| compound | symmetry | method | width of the photon-energy range with hyperbolic dispersion [eV] | mean imaginary part of the interband dielectric function from 800 to 2500 nm |
|---|---|---|---|---|
| BiLa4Se3 | I4/mmm | r²SCAN+rVV10 | 0.00 | 3.0 |